DFT results

| formula | space group | theory | lowest optical phonon at the zone centre (negative if imaginary) [cm⁻¹] |
|---|---|---|---|
| CaB2C2 | Pnnm | DFT-PBEsol | 129.1 |